Task: estimate the PBEsol result for a single hafnium impurity atom in CN7Ti8 [No. 225].
Answer: solution energy of Hf on the Ti site -1.77 eV, heat of solution of hafnium on the titanium sublattice at the solubility limit 0.35 eV and volume change per Hf atom substituting for Ti 4.9 Å^3